Calculated properties

Within rMS-RPBEl, Ta at the Zn position in zinc telluride (ZnTe) (site fraction 1/16) (remark: doubtful: the moment doesn't fit the electron count, so bands are partly filled on this k-mesh) is found to have a total spin magnetic moment of the cell of 2.75 μB and a maximum local spin moment of 1.495 μB.
A (001) slab of PdSrSi (P2$_1$3, #198) (slab thickness = 6.5 Å) was studied in SCAN+rVV10 (remark: doubtful: it includes the strain energy of another functional's geometry), where its surface formation energy equals 1.23 J m-2.
Within PBEsol, a (110) slab of Pt$_3$Ru (P4/mmm, #123) (slab thickness = 5.8 Å) is found to have a surface formation energy of 2.56 J m-2.
Zn at the Cu position in AlGaCu$_2$Te$_4$ (I$\bar{4}$2m, #121) (site fraction 1/8) was studied in PBEsol (remark: doubtful), where its ΔE$_{sub}$ equals -0.11 eV.
Within TM, Ge substituting for In in InBi (P4/nmm) (1 in 16) is found to have a density of electronic states g(E) within roughly 0.4 eV on either side of the Fermi level of 0.354 states/eV per atom.
Zn$_3$AgBa$_2$ (Fmmm, #69) was studied in LDA, where its density of electronic states g(E) within roughly 0.4 eV on either side of the Fermi level equals 0.633 states/eV per atom.
Within PBEsol+D3(BJ), the (010) surface of BeZn3SeTe3 (Cm) (10.3 Å film) is found to have an ionization energy of 5.35 eV.
A neutral Ga-on-P antisite defect (site 2 of 5) in Ga$_8$P$_5$As$_3$ (R3m, #160) (supercell of 48 atoms) was studied in PBEsol (remark: doubtful: the moment doesn't fit the electron count, so bands are partly filled on this k-mesh), where its total spin magnetic moment of the cell equals 0.875 μB and its maximum local spin moment equals 0.112 μB.
Within HSE06, Ag$_4$CaSrGe$_2$S$_8$ (P222, #16) is found to have a median photon energy hν for optical transitions of 6.840 eV and a ΔE$_{mix}$ vs. I222 SrAg$_2$GeS$_4$ and I222 CaAg$_2$GeS$_4$ of 3.617 meV/atom.
The (010) surface of Sc2InN3 (C2/c) (9.6 Å film) was studied in HSE06, where its theoretical E$_{gap}$ equals 1.45 eV.
Within HSE06, a neutral Ge-on-Sn antisite defect in Sn$_2$Ge$_3$Si$_3$ (Amm2, #38) (32-atom simulation cell, with respect to the elemental phases) (remark: doubtful: it includes the strain energy of another functional's geometry) is found to have a defect formation energy of -0.22 eV.
Within OFR2, Ga at the In position in In$_4$Pd$_5$Pt$_4$ (P$\bar{1}$, #2) (site fraction 1/8) is found to have a density of electronic states g(E) within roughly 0.4 eV on either side of the Fermi level of 0.433 states/eV per atom.
Within rev-vdW-DF2, the (001) surface of Hf2Nb2C3 (C2/m) (5.3 Å film) is found to have a vacuum work function of 3.81 eV.
Bi at the Hf position in pyrochlore gadolinium hafnate (site fraction 1/8) was studied in HSE06, where its theoretical largest gap near E$_F$ equals 2.311 eV, its theoretical energy gap between occupied and unoccupied states equals 1.134 eV, its total spin magnetic moment of the cell equals 57 μB and its maximum local spin moment equals 6.939 μB.
In substituting for Au in Y5Rh2Au (Fmmm) (1 in 4) was studied in LDA, where its density of electronic states g(E) within roughly 0.4 eV on either side of the Fermi level equals 0.926 states/eV per atom.
RhBaSbF (P4/nmm, #129) was studied in r2SCAN, where its volume equals 22.9 Å^3/atom.